Computed values

La(Y) in YAl₃N₄ (Cm) (alloy with an ordered atomic arrangement) was studied in r²SCAN, where its number of unpaired spins in charge state +1 equals 1 and its number of unpaired spins in charge state 0 equals 0.0.

As(Si) in α-quartz SiO₂ was studied in r²SCAN, where its number of unpaired spins in charge state +1 equals 0.0, its number of unpaired spins in charge state 0 equals 1, its number of unpaired spins in charge state -1 equals 0.0 and its on-site magnetic moment of As in the 0 charge state, integrated over the PAW sphere equals 0.23 Bohr magnetons.

Ta on Ge's site in GeSi3 (P-4m2) (an ordered alloy) was studied in r²SCAN (remark: the spin is unsure), where its number of unpaired spins in charge state +1 equals 0.0, its number of unpaired spins in charge state 0 equals 1, its number of unpaired spins in charge state -1 equals 2, its on-site magnetic moment of Ta in the 0 charge state, integrated over the PAW sphere equals 0.56 Bohr magnetons and its on-site magnetic moment of Ta in the -1 charge state, integrated over the PAW sphere equals 0.95 Bohr magnetons.

Within r²SCAN, Fᵢ in Si₂CN₄ (Aea2) (remark: the spin is unsure; a lower state may be missing; the guest may have taken a host atom's site) is found to have a number of unpaired spins in charge state 0 of 1 and an on-site magnetic moment of F in the 0 charge state, integrated over the PAW sphere of 0.00 Bohr magnetons.

Sn(Sb) in zinc-blende InSb was studied in r2SCAN+rVV10, where its number of unpaired spins in charge state 0 equals 1, its number of unpaired spins in charge state -1 equals 0.0 and its on-site magnetic moment of Sn in the 0 charge state, integrated over the PAW sphere equals 0.06 Bohr magnetons.

Within r²SCAN, Y(Zr) in ZrSiO₄ (I4₁/amd) is found to have a number of unpaired spins in charge state 0 of 1 and a number of unpaired spins in charge state -1 of 0.0.

Re(Ga) in monoclinic Ga₂O₃ (4i lattice site, nearest-neighbour shell of 6 O atoms, mean separation 2.00 Å) was studied in r²SCAN (remark: the spin is unsure), where its number of unpaired spins in charge state +4 equals 0.0, its number of unpaired spins in charge state +3 equals 1, its number of unpaired spins in charge state +2 equals 2, its number of unpaired spins in charge state +1 equals 3, its on-site magnetic moment of Re in the +3 charge state, integrated over the PAW sphere equals 0.84 Bohr magnetons and its on-site magnetic moment of Re in the +2 charge state, integrated over the PAW sphere equals 1.66 Bohr magnetons.

Cd(Al) in CuAu-I GaAlAs₂ (alloy with an ordered atomic arrangement) was studied in r²SCAN, where its number of unpaired spins in charge state 0 equals 1, its number of unpaired spins in charge state -1 equals 0.0 and its on-site magnetic moment of Cd in the 0 charge state, integrated over the PAW sphere equals 0.02 Bohr magnetons.

Within r²SCAN, Naᵢ in polar orthorhombic ZrO₂ (remark: a lower state may be missing) is found to have a number of unpaired spins in charge state +1 of 0.0 and a number of unpaired spins in charge state 0 of 1.

Within r²SCAN, Wᵢ in hexagonal La₂O₃ (P-3m1) (remark: the spin is unsure; a lower state may be missing) is found to have a number of unpaired spins in charge state +6 of 0.0, a number of unpaired spins in charge state +4 of 2, a number of unpaired spins in charge state +2 of 0.0, a number of unpaired spins in charge state +1 of 1, a number of unpaired spins in charge state 0 of 0.0 and an on-site magnetic moment of W in the +4 charge state, integrated over the PAW sphere of 1.38 Bohr magnetons.

Within r²SCAN, Ta(Si) in alpha-Si₃N₄ (Wyckoff 6c, CN = 4 (N), d_avg = 1.74 Å) (remark: the spin is unsure) is found to have a number of unpaired spins in charge state +1 of 0.0, a number of unpaired spins in charge state 0 of 1, a number of unpaired spins in charge state -1 of 2, a number of unpaired spins in charge state -3 of 0.0, a number of unpaired spins in charge state -4 of 1 and an on-site magnetic moment of Ta in the 0 charge state, integrated over the PAW sphere of 0.64 Bohr magnetons.

Within r²SCAN, Bi(Ga) in ZnInGaO₄ (R3m) is found to have a number of unpaired spins in charge state +2 of 0.0, a number of unpaired spins in charge state +1 of 1, a number of unpaired spins in charge state 0 of 0.0 and an on-site magnetic moment of Bi in the +1 charge state, integrated over the PAW sphere of 0.11 Bohr magnetons.